{"formula": "ScPdSi(11-20) surface", "sg": "P-6m2, hexagonal", "case": "10.6 Å thick film", "xc": "r2SCAN-L", "remark": "doubtful: it includes the strain energy of another functional's geometry", "specific surface energy [J/m2]": 1.54}
{"formula": "BaIrRhSi₂", "sg": "I-4m2, tetragonal", "xc": "r2SCAN", "unit-cell parameter a [Å]": 4.117, "cell length c [Å]": 12.14}
{"formula": "EuCdSn", "sg": "P6₃mc, hexagonal", "xc": "HSE06", "remark": "doubtful", "DOS near E_F (about ±0.2 eV) [states/eV per atom]": 0.080}
{"formula": "Zr₃SnO₈", "sg": "P-43m, cubic", "xc": "AM05", "mean atomic volume [Å³ per atom]": 11.2}
{"formula": "CaNi₂P₄(010) surface", "sg": "Fddd, orthorhombic", "case": "9.2 Å thick film", "xc": "WC", "workfunction [eV]": 3.77}
{"formula": "Zr4PdAg", "sg": "P4/mmm", "case": "(110) surface, 9.3 Å film", "xc": "r2SCAN+SOC", "remark": "doubtful: it includes the strain energy of another functional's geometry", "specific surface energy [J/m2]": 1.82}
{"formula": "Mg₃Y₃PdGa₂", "sg": "P31m, trigonal", "case": "neutral interstitial yttrium, 27-atom host supercell", "xc": "HSE06", "remark": "doubtful: a label or description may not fit the structure that was computed", "DOS near E_F (about ±0.4 eV) [states/eV per atom]": 0.409}
{"formula": "TiTaCo3Cu", "sg": "R3m", "case": "Zr substituting for Ti, 1 in 4", "xc": "r2SCAN", "substitution energy [eV]": 0.07}
{"formula": "Mo₂GaC MAX phase", "sg": "P6₃/mmc, hexagonal", "case": "sodium substitutional on molybdenum, 1 out of 16", "xc": "r2SCAN", "DOS near E_F (about ±0.4 eV) [states/eV per atom]": 0.517}
{"formula": "Sc₆Zn₅Si", "sg": "Cmmm, orthorhombic", "xc": "r2SCAN+rVV10", "DOS near E_F (about ±0.4 eV) [states/eV per atom]": 0.633}
{"formula": "Ba₂CaSeO₆(110) surface", "sg": "Fm-3m, cubic", "case": "11.5 Å thick film", "xc": "HISS+SOC", "E_vac − E_VBM [eV]": 6.59}
{"formula": "Zr₂Ti₃Ni₂", "sg": "C2/m, monoclinic", "xc": "PBEsol", "DOS near E_F (about ±0.4 eV) [states/eV per atom]": 1.199}
{"formula": "Ti₂V₂C₃N", "sg": "R-3m, rhombohedral", "xc": "PBEsol+DMFT", "largest paramagnetic-state d-shell local moment at long times [Bohr magnetons]": 0.165, "max. instantaneous d moment [Bohr magnetons]": 1.735, "mass enhancement m*/m": 1.190}
{"formula": "CoTeO3", "sg": "Pnma", "case": "(001) surface, 10.5 Å film", "xc": "HSE06", "remark": "not the ground state", "net spin moment [Bohr magnetons per atom]": 0.60}
{"formula": "Y₂Pt₂In₃(001) surface", "sg": "C2/m, monoclinic", "case": "6.8 Å thick film", "xc": "HISS", "computed electronic band gap [eV]": 0.00}
{"formula": "Ta5Mo2", "sg": "R-3m", "case": "(0001) surface, 13.0 Å film", "xc": "LDA", "remark": "doubtful: it includes the strain energy of another functional's geometry", "specific surface energy [J/m2]": 3.54}
{"formula": "La4N2O3", "sg": "C2/m", "case": "(010) surface, 3.7 Å film", "xc": "HSE06", "EA [eV]": 1.26}
{"formula": "Ca2SnSe4", "sg": "Pbam", "case": "(010) surface, 11.7 Å film", "xc": "HSE06", "computed electronic band gap [eV]": 1.37}
{"formula": "Ti₄Nb₄Ir", "sg": "I4/mmm, tetragonal", "xc": "SevenNet-l3i5 (machine-learned potential)", "mean atomic volume [Å³ per atom]": 17.0}
{"formula": "Cd₄FeOSe₄", "sg": "I-4, tetragonal", "case": "neutral hydrogen interstitial, 30-atom host supercell", "xc": "PBEsol", "DOS near E_F (about ±0.4 eV) [states/eV per atom]": 0.306, "spin polarisation near the Fermi level [%]": -93.60, "net μ_spin per cell [Bohr magnetons]": 11.04, "largest on-site spin moment [Bohr magnetons]": 3.049}
{"formula": "hafnium diantimonide", "sg": "P4/nmm, tetragonal", "case": "neutral vacant antimony site (5-fold site), 24-atom host supercell", "xc": "TASK", "DOS near E_F (about ±0.4 eV) [states/eV per atom]": 0.303}
{"formula": "RaHfS₃", "sg": "Amm2, orthorhombic", "case": "neutral fluorine interstitial, 30-atom supercell, elemental reference states", "xc": "PBEsol", "E_f [eV]": -2.05}
{"formula": "Ti₂PtAl₃", "sg": "Imma, orthorhombic", "case": "neutral vacant titanium site (next to 10 Al and 2 Ti), 24-atom supercell, elemental reference states", "xc": "WC", "remark": "doubtful: it includes the strain energy of another functional's geometry", "E_f [eV]": 2.44}
{"formula": "Ba₂SrMg", "sg": "P4mm, tetragonal", "case": "neutral vacant barium site (12-fold site), 32-atom supercell, elemental reference states", "xc": "mBEEF", "E_f [eV]": 0.80}
{"formula": "Cs₃ReO₅", "sg": "Cmcm, orthorhombic", "case": "neutral vacant oxygen site (site 1 of 3), 36-atom supercell, elemental reference states", "xc": "r2SCAN", "E_f [eV]": 3.44}
{"formula": "Nb", "sg": "Cccm", "case": "(001) surface, 7.2 Å film", "xc": "PBEsol", "workfunction [eV]": 4.69, "measured": "Nb (bcc, Im-3m): work function = 4.02 eV (single crystal, (001) face)"}
{"formula": "La5TlSe4", "sg": "I4/m", "xc": "SOGGA", "enthalpy of formation [eV/atom]": -1.66}
{"formula": "ScWN₃(010) surface", "sg": "P2₁/m, monoclinic", "case": "3.5 Å thick film", "xc": "PBEsol", "EA [eV]": 3.08}
{"formula": "KLi₂AcBi₂", "sg": "P-3m1, trigonal", "case": "zinc substitutional on lithium, 1 out of 8", "xc": "r2SCAN", "computed width of the largest electronic gap close to E_F [eV]": 0.341, "computed E_LUMO − E_HOMO [eV]": 0.000}
{"formula": "Re₃SnS₄Te₄", "sg": "R3m, rhombohedral", "xc": "r2SCAN+D3(BJ)", "DOS near E_F (about ±0.4 eV) [states/eV per atom]": 0.396}
{"formula": "Cd₃Zn₅S₄Se₄", "sg": "P3m1, trigonal", "case": "antimony substitutional on selenium (site 1 of 4), 1 out of 12", "xc": "PBEsol", "computed width of the largest electronic gap close to E_F [eV]": 0.320, "computed E_LUMO − E_HOMO [eV]": 0.000}
{"formula": "LiLuSeS", "sg": "P1, triclinic", "xc": "r2SCAN+rVV10", "directionally averaged hole effective mass (harmonic mean) [m0]": 0.704, "ΔH_mix relative to LiLuS₂ (R-3m) and LiLuSe₂ (R-3m) [meV per atom]": 6.445}